| compound | symmetry | functional | remark | formation energy [eV/atom] |
|---|---|---|---|---|
| HfSiGe2 | No. 115 | PET-OMat-S (machine-learned potential) | - | 0.36 |
| PdNi3Sn4 | Pm | DFT (LDA) | doubtful: it includes the strain energy of another functional's geometry | -0.33 |
| PbCdO2 | No. 51 | vdW-DF-cx | doubtful: it relaxed to a cell whose proportions differ from the given one's by over 8% | -1.07 |
| Cu2CdSiO4 | No. 164 | DFT-PBE | - | -0.82 |
| Pb2SnTiO6 | No. 99 | MACE-MPA-0+D3(BJ) (machine-learned potential) | - | -2.07 |
| ScSe | No. 186 | PBE+D3(BJ) | - | -1.17 |
| La3Fe2AlO9 | No. 65 | DFT (LDA) | doubtful: it includes the strain energy of another functional's geometry | -3.01 |
| Ba2HfMnO6 | No. 123 | DFT-PBE | not the ground state | -2.75 |
| AlInN2 | P4/mmm | DFT-PBE | - | -0.16 |
| VMn7C2 | P4/mmm | DFT (LDA) | doubtful | 0.00 |
| Bi2STe2 | No. 8 | r2SCAN+D3(BJ) | - | -0.24 |
| ordered CsSnCl1.5Br1.5 | No. 99 | DFT-PBEsol | - | -1.40 |